We ran DFT-r2SCAN on Pca2₁ ZrO$_2$ with 3.12% Mg on cation sites, compensated by vacancies on 1.56% of O sites ((001) thin film, in-plane biaxial strain 0%, one Zr$_{31}$MgO$_{63}$ quasirandom supercell, homogeneous ferroelectric switching along the polar/spacer layer-exchange path) (remark: the same calculation in r2SCAN+rVV10 missed its lab check; real films switch at far lower fields) and found that its intrinsic coercive field from the path's steepest slope (forward) is 8.3 MV/cm and its intrinsic coercive field from the path's steepest slope (backward) is 6.0 MV/cm.
When a Ga atom (bonded to 4 O; 3.39 Å from the defect) at an O vacancy holding one H (charge -1; as H on metal; the missing O was bonded to 1 In, 1 Ga and 2 Zn; nearest metals Ga at 1.2 Å, Ga at 1.7 Å, Ga at 2.8 Å, Zn at 3.0 Å and In at 3.3 Å) in non-crystalline InGaZnO$_4$ formed by cooling at 3 kelvin per picosecond is calculated with DFT-r2SCAN (remark: such values missed their lab check; a learned potential made the glass; it may ionize in a larger cell; metals trap two of the electrons, and in HSE06 such forms are almost never as stable as charge +1), the quadrupole coupling C_Q of ⁷¹Ga is -10.8 MHz and the field-gradient asymmetry η is 0.61.
We ran RPBE//rev-vdW-DF2 on the reaction CH2NC(CH3)NC* + O* → CHNC(CH3)NC* + OH* on Rh(111) and found that its activation barrier from the separately adsorbed reactants is 1.10 eV.
When the reaction P=O + HF → P(F)-OH of one molecule with one P=O bond in phosphosilicate glass (PSG) with P:Si = 1:8 (Si$_{32}$P$_4$O$_{74}$ model) (at one 1.46 Å bond picked for a low transition state, with the attacked P bonded to 4 O, and the double bond's O to 1 P, at the transition state) is calculated with r²SCAN+rVV10 (remark: the glass is a bond-switching model; other bonds change too; the highest of 2 saddles), the distance from the attacked P to the double bond's O is 1.56 Å, the distance from the attacked P to the molecule's F is 1.96 Å, the distance from the molecule's F to the transferred H is 2.13 Å and the distance from the double bond's O to the transferred H is 0.98 Å.
When the Σ17 (223)[1-10] symmetric tilt grain boundary in fluorite NiSi2 is calculated with DFT-r2SCAN (remark: a lower structure may exist; may depend on the cell's size), the shortest Ni-Ni distance is 2.56 Å, the shortest Ni-Si distance is 2.22 Å and the shortest Si-Si distance is 2.29 Å.
When cubic Sc$_4$Ir$_7$Ge$_6$ (Im-3m) (relaxed using the r2SCAN functional) is calculated with r²SCAN + Boltzmann transport with a constant relaxation time (remark: this method missed its lab check on Hall coefficients for a constant mean free path), the ordinary weak-field Hall coefficient at 295 K (negative if electron-like) is -2.56 ×10⁻¹⁰ m³/C.
We ran r²SCAN + Landauer transport on Mo at the (11-24)[1-100] symmetric tilt grain boundary in hcp Ru (substitutional (Ru replaced), solute loading 1.55 atoms per nm²) (remark: this method missed its lab check on pure metals' clean boundaries; may not be converged) and found that its specific resistance added to the clean boundary's is -0.004 fΩ m², its specific resistance is 0.739 fΩ m², its mean electron reflection probability is 56.5 % and its Landauer conductance per area is 0.7655 ×10¹⁵ S/m².
When the gas-phase reaction PH2(iPr) → PH3 + propene is calculated with transition-state theory on ωB97M-V//PBE0-D3(BJ) (remark: not checked against measurements), the log10 of the high-pressure rate constant in s⁻¹ (200 °C) is -19.2, the log10 of the high-pressure rate constant in s⁻¹ (300 °C) is -13.5 and the log10 of the high-pressure rate constant in s⁻¹ (400 °C) is -9.4.
We ran ωB97X-D3(BJ) on gaseous TeO2Cl⁻ (singlet, anion of: chlorodioxotellurium) and found that its Hirshfeld charge on the Te atom is 0.44 e, its Hirshfeld charge on each O atom is -0.53 e and its Hirshfeld charge on the Cl atom is -0.38 e.
When the reaction O-H* + MoCl5 → O-MoCl4* + HCl at a full inhibitor layer of acetylacetone (enol) (bound by Hacac + OH* → C5H7O2* + H2O; 3.3 per nm²), less one molecule per cell, on a-HfO$_2$ (6.7 OH/nm²) (surface cell area 1.19 nm²) is calculated with HSE06-D3(BJ)//r²SCAN+rVV10 (remark: not checked against measurements; its electronic state is in doubt; one patch of a glass that a learned potential made), the activation barrier (from the adsorbed state) is 0.22 eV.
We ran DFT-HSE06 on a C$_{\mathrm{i}}$ center in beta-Si$_3$N$_4$ (P6$_3$/m) (charge +1, spin 1/2, about C1 symmetry, nucleus: Si with 4 N at 1.70 to 1.74 Å, 2.42 Å from the atom with the most spin) (remark: the isotropic part lacks core polarization) and found that its isotropic ²⁹Si hyperfine coupling a is -62.7 MHz and its axial ²⁹Si hyperfine coupling b (A∥ = a + 2b) is -3.62 MHz.
When gaseous MoHF5 (name: pentafluorohydridomolybdenum) is calculated with ωB97M-V without VV10//ωB97X-D3(BJ), the dipole moment is 0.91 D.
We ran DFT-r2SCAN on orthorhombic TiSi$_2$ (Fddd) (C54 phase, lattice parameters b < a < c, loaded normal to the (100) planes, cell laterally clamped) and found that its strain energy (at 12% tensile strain) is 142.2 meV/atom and its strain energy (at 15% tensile strain) is 183.7 meV/atom.
We ran HSE06 ΔSCF on the mean line of the regular Si atoms inside the amorphous SiO2 in a stack of amorphous InGaZnO$_4$ capped with amorphous SiO$_2$ (model no. 2) (remark: one small model of the interface) and found that its core-level Si 2p binding energy (from the valence band maximum of amorphous InGaZnO4, calibrated to one measured line) is 100.71 eV.
When the Σ43 (335)[1-10] symmetric tilt grain boundary in diamond-cubic Ge is calculated with DFT-r2SCAN (remark: may depend on the cell's size), the shortest Ge-Ge distance is 2.40 Å.
We ran B2GP-PLYP-D3(BJ)//ωB97X-D3(BJ) on the gas-phase dissociative ionization e⁻ + CF2=CFCH=CH2 → CF2CFCHCH⁺ (rearranged) + H + 2 e⁻ (parent molecule: 1,1,2-trifluoro-1,3-butadiene) (remark: this method's mean absolute error is over its lab check's limit) and found that its thermochemical threshold energy at 0 K is 11.91 eV.
We ran scalar-relativistic r²SCAN on an isolated neutral Ge–Ir atom pair (most stable electronic state found) and found that its highest occupied orbital energy (0.35 Å apart) is -3.45 eV, its highest occupied orbital energy (0.4 Å apart) is -3.80 eV, its highest occupied orbital energy (0.45 Å apart) is -3.91 eV, its highest occupied orbital energy (0.5 Å apart) is -3.32 eV, its highest occupied orbital energy (0.6 Å apart) is -3.00 eV and its highest occupied orbital energy (0.7 Å apart) is -3.28 eV.
We ran ωB97M-V/SMD//B3LYP-D4 on the aqueous oxidation of the Si-Si bond of Si(OSiH3)2(SiH3)-SiH3 (a cluster model of silicon under its native oxide) by H2O2 (3 further explicit waters, etchant at 1 mol/L, multistep oxidation) (remark: this method missed its lab check) and found that its gas-phase electronic part of the Gibbs energy barrier at 25 °C is 42.9 kJ/mol, its continuum solvation part of the Gibbs energy barrier at 25 °C is -4.5 kJ/mol, its zero-point part of the Gibbs energy barrier at 25 °C is 2.2 kJ/mol, its thermal enthalpy part of the Gibbs energy barrier at 25 °C is -5.0 kJ/mol and its entropic (-TΔS) part of the Gibbs energy barrier at 25 °C is 66.7 kJ/mol.
When B$_2$H$_6$ on an unpassivated Si$_{0.5}$Ge$_{0.5}$(100) film surface, buckled dimers, primitive (2×2) reconstruction (molecular adsorption, coverage 0.82 nm⁻²) is calculated with r²SCAN+rVV10 (remark: one random arrangement of the alloy), the shortest bond from adsorbate H to surface Si is 1.85 Å and the largest change in B-H bond length on adsorption is 0.048 Å.
We ran transition-state theory on ωB97M(2)//PBE0-D3(BJ) on the gas-phase reaction SiH2(NMe2)2 + H2O → SiH(NMe2)2(OH) + H2 (remark: not checked against measurements; the barrier from the reactants' complex may be much higher) and found that its log10 of the rate per molecule in s⁻¹ under 100 Pa of the co-reactant (200 °C) is -11.9, its log10 of the rate per molecule in s⁻¹ under 100 Pa of the co-reactant (300 °C) is -9.5 and its log10 of the rate per molecule in s⁻¹ under 100 Pa of the co-reactant (400 °C) is -7.8.
We ran DFT-PBEsol on Heusler YAu2In (Fm-3m) (r2SCAN structure) and found that its product ρλ of resistivity and mean free path (constant mean free path) is 11.6 ×10⁻¹⁶ Ω m².
When a polar o-phase (Pca21) ZrO$_2$ (111) film with 5 layers of metal ions and vacuum on both sides (polarization along c, chlorine substituted for oxygen 2:1 on both surfaces, 1 O replaced per surface per 46 Å² cell) is calculated with r²SCAN+rVV10 (remark: not checked against measurements; it may have no barrier to the lower form; only metastable; the k-mesh can miss a band edge), the electron affinity (from the bulk band edge, polarization's positive face) is 2.89 eV and the electron affinity (from the bulk band edge, polarization's negative face) is 4.49 eV.
We ran r²SCAN on HSE06 geometries on a Na$_{\mathrm{In}}$ center in bixbyite In$_2$O$_3$ (Ia-3) (charge -1, spin 1/2, on the In site with 6 O at a mean 2.18 Å, about C1 symmetry, nucleus: In with 6 O at 2.13 to 2.25 Å, 2.22 Å from the atom with the most spin) (remark: this charge is never the stable one) and found that its quadrupole coupling eQVzz/h of ¹¹⁵In is 167 MHz and its net spin on the atom (in its Voronoi cell) is -0.007 electrons.
We ran TASK on an O vacancy near the SiO$_2$/Si$_3$N$_4$ interface (site in the amorphous SiO$_2$ film, 0.2 Å off interface 2, CN = 2 (Si)) (remark: one site in one model; one charge is only metastable; the defect moves or rebonds away from this site; the same calculation in HSE06 missed its lab check) and found that its transition level above valence band of amorphous Si3N4 (+2/0) is -0.29 eV and its transition level above valence band of amorphous Si3N4 (+1/0) is -0.72 eV.
When vanadium incorporated on the boron sublattice in hexagonal BN is calculated with DD-RSH-CAM (remark: this method missed its lab check on levels), the zero phonon line (electron capture at charge +1) is 4.51 eV, the relaxation energy (electron capture at charge +1) is 0.60 eV, the mean phonon energy (electron capture at charge +1) is 138 meV, the lower bound on the Huang Rhys factor (electron capture at charge +1) is 4.4, the classical barrier to nonradiative capture (electron capture at charge +1) is 6.32 eV and the emission peak if radiative (electron capture at charge +1) is 3.91 eV.
When the gas-phase reaction Ti(OMe)4 + HF → TiF(OMe)3 + MeOH is calculated with PBE0-D3(BJ) (remark: not checked against measurements; the reactants first form a complex; the barrier from the reactants' complex may be much higher), the activation enthalpy at 298 K (one step, from separated reactants) is -29.4 kJ/mol and the activation entropy at 298 K and 1 bar (one step, from separated reactants) is -159 J/(mol K).
We ran optB88-vdW//r²SCAN+rVV10 on the reaction O-H* + MoO2Cl2 → O-MoO2Cl* + HCl at a full inhibitor layer of butylphosphonic acid (bound by BuPO3H2 + OH* → PC4H10O3* + H2O; 3.4 per nm²), less one molecule per cell, on amorphous SiO2 with 4.1 OH per nm² (1.45 nm² cell) (remark: not checked against measurements; an unconfirmed saddle; one patch of a glass that a learned potential made; the slab has a lower form) and found that its transition-state energy (relative to the separated reactants) is -0.22 eV and its activation barrier (from the adsorbed state) is 1.11 eV.
When vacancy on the P sublattice at the (110) antiphase domain boundary of cubic GaP (F-43m) (after in-plane sliding from the ideal configuration, defect charge +1, with respect to the same defect in the bulk) is calculated with HSE06 on r²SCAN geometries (VASP) (remark: not checked against measurements; the reference site may not be converged), the site energy (1.0 Å from the fault's middle, beside 1 P and 3 Ga) is -0.854 eV and the site energy (2.9 Å from the fault's middle, beside 4 Ga) is -0.347 eV.
We ran DD-PBE0 on interstitial H in amorphous In-Zn-O with an In/Zn atomic ratio of 1/1 (N = 162 atoms, sample 2, E$_F$ − E$_{CBM}$ = 0, with respect to ½H$_2$) (remark: a learned potential made the glass; not checked against measurements; includes a lasting rearrangement of the glass) and found that its formation energy at the most stable site (charge -1, as a hydroxyl beside two trapped electrons) is -0.26 eV.
We ran HSE06 on r²SCAN+rVV10 geometries on rs-ZnO with 25 cation% Cd (fully relaxed, single Zn$_{36}$Cd$_{12}$O$_{48}$ SQS) (remark: this method missed its lab check) and found that its calculated band gap (counting any defect levels) is 1.94 eV.
We ran harmonic transition-state theory on optB88-vdW//rev-vdW-DF2 on the reaction HCHO* → CH2* + O* on Si-terminated CoSi2(111) precovered with 16.1 Si per nm² (1.12 nm² cell) (remark: the same calculation in rev-vdW-DF2 missed its lab check on clean surfaces' barriers) and found that its log10 of the forward rate constant in s⁻¹ (200 °C) is 2.1, its log10 of the forward rate constant in s⁻¹ (300 °C) is 4.2, its log10 of the forward rate constant in s⁻¹ (400 °C) is 5.6, its log10 of the backward rate constant in s⁻¹ (300 °C, per site at unit coverages) is 6.1 and its log10 of the reaction probability per collision from the gas (300 °C) is -0.7.
We ran vdW-DF2 on benzene adsorbed on bare NiSi(010), in the setting Pnma, whose b is the shortest axis (molecular adsorption, coverage 0.89 nm⁻²) (remark: the thin slab distorts; the surface is metastable, as it has a lower form) and found that its shortest bond from adsorbate C to surface Si is 2.00 Å.